Compound & Symmetry & Case & Theory & Remark & Surface energy [J/m²] & lab value \\
\hline
(100) Cs$_2$Te$_2$S surface & P2$_1$, monoclinic & - & r2SCAN+rVV10 & - & 0.26 & - \\
Ag2PdPtS4 & Cmmm & (130) surface & r2SCAN & perhaps lowered by a distortion & 0.56 & - \\
(01$\bar{1}$2) NaInSnP$_2$ surface & R3m, rhombohedral & - & r2SCAN+rVV10 & - & 0.69 & - \\
(0001) Co$_3$Al$_2$Ge$_2$ surface & R$\bar{3}$m, rhombohedral & spin-unpolarized & r2SCAN & - & 0.90 & - \\
(100) YbMgB$_{24}$C$_4$ surface & Imm2, orthorhombic & - & r2SCAN & - & 2.68 & - \\
Ag2Ge2Sb2Se5S & Pc & (001) surface & r2SCAN & perhaps lowered by a distortion & 0.21 & - \\
(302) CdTeSe surface & P2$_1$3, cubic & - & r2SCAN & - & 0.30 & - \\
(10$\bar{1}$1) Ti$_3$ON surface & R$\bar{3}$, rhombohedral & - & r2SCAN & - & 2.08 & - \\
(111) Sr$_2$AuSb surface & Fm$\bar{3}$m, cubic & - & r2SCAN+rVV10 & may be polar & 0.74 & - \\
(102) ordered In$_{0.1}$Ga$_{0.4}$Al$_{0.5}$Sb$_{0.8}$As$_{0.2}$ surface & P2, monoclinic & - & r2SCAN & - & 0.61 & - \\
(100) Cs$_4$TlZr$_7$Ti$_4$Nb$_7$O$_{42}$ surface & P1, triclinic & - & r2SCAN & - & 0.23 & - \\
(02$\bar{2}$1) NaTaO$_3$ surface & R$\bar{3}$c, rhombohedral & - & r2SCAN & - & 1.28 & - \\
(0001) KGa$_3$Al$_2$SnP$_6$ surface & R3m, rhombohedral & - & r2SCAN & may be polar & 0.60 & - \\
(010) TlGe$_2$Te$_3$ surface & Imm2, orthorhombic & - & r2SCAN & - & 0.13 & - \\
(010) BaLaGaO$_4$ surface & P2$_1$2$_1$2$_1$, orthorhombic & - & r2SCAN & - & 1.09 & - \\
(011) Pb$_3$Bi$_2$Te$_6$ surface & Fddd, orthorhombic & - & r2SCAN+rVV10 & - & 0.35 & - \\
(11$\bar{2}$0) rhombohedral LaFeO$_3$ surface & - & - & r2SCAN & - & 1.11 & - \\
(001) ordered Na$_2$PdTe$_{0.5}$SeS$_{0.5}$ surface & Cm, monoclinic & - & r2SCAN+rVV10 & - & 0.29 & - \\
TiV11Ga3Si & Cm & (001) surface & PBEsol & - & 2.40 & - \\
(10$\bar{1}$1) K$_2$BaMo$_2$O$_8$ surface & R3m, rhombohedral & alternate slab termination & r2SCAN+rVV10 & - & 0.54 & - \\
(130) Zr$_3$GeO surface & Cmcm, orthorhombic & - & r2SCAN & - & 1.42 & - \\
(100) HgGaAlGeAs$_4$ surface & P222, orthorhombic & - & r2SCAN & - & 0.65 & - \\
(21$\bar{3}$0) WC-type MoC surface & - & - & r2SCAN & - & 3.64 & - \\
(111) LuScNi$_4$B$_4$C$_2$ surface & P4/mmm, tetragonal & spin-unpolarized & r2SCAN & - & 1.95 & - \\
(001) Mg$_2$GaSbN$_4$ surface & I$\bar{4}$, tetragonal & - & r2SCAN & may be polar & 1.91 & - \\
CaSn4Te5 & I4/mmm & (112) surface & r2SCAN+rVV10 & perhaps lowered by a distortion & 0.37 & - \\
(100) SiO$_2$ surface & C2, monoclinic & - & r2SCAN & - & 1.86 & SiO2 (amorphous): mean surface energy 0.27 J/m² (surface enthalpy) \\
(110) Cu$_3$Ge$_2$Si$_3$P$_6$ surface & I$\bar{4}$3m, cubic & - & r2SCAN & - & 0.94 & - \\
(0001) VRuSi surface & P6$_3$/mmc, hexagonal & - & r2SCAN & perhaps lowered by a distortion & 1.56 & - \\
(11$\bar{2}$2) ScAs surface & P$\bar{6}$m2, hexagonal & - & r2SCAN & - & 0.90 & - \\
(0001) SnTa$_2$O$_6$ surface & P$\bar{3}$1m, trigonal & - & r2SCAN+rVV10 & may be polar & 0.98 & - \\
(211) W$_2$ReTc surface & Fm$\bar{3}$m, cubic & - & PBEsol & - & 3.32 & - \\